Computed values

PBEsol run on MgO: MgO with 1 B and 1 N added, and 2 Mg and 1 O removed, in charge state −2, structure 35ee6f finished: energy relative to the starting structure = -0.38 eV
PBEsol run on HfO2: the (−111) surface of monoclinic HfO2 with 1 C, 1 O and 2 H added, structure 414c21 finished: energy relative to the starting structure = -1.41 eV
PBEsol run on Si(001) with an additional 1 F, 1 Si and 1 H atoms (configuration 58873f) finished: energy relative to the starting structure = -1.56 eV
r2SCAN meta-GGA run on InP: the InP(110) surface with 2 O and 4 H added, and 1 P removed, structure 43e5e0 finished: energy relative to the starting structure = -2.53 eV